Computed values

Compound	Space group	Method	Result
mercury aluminum sulfide (HgAlS₂)	Pbam, no. 55	DD-RSH-CAM with spin-orbit coupling	calculated bandgap energy 3.0 eV
radium gold hydride (RaAuH₂)	I4/mcm, no. 140	DFT (r2SCAN)	total magnetic moment per atom 0.0 Bohr magnetons per atom
cadmium zirconium fluoride (CdZrF₆)	R-3, no. 148	r2SCAN+rVV10	static dielectric constant κ 8
Pb₃OF₄	Imm2, no. 44	DFT (r2SCAN)	heat of formation -2.2 eV/atom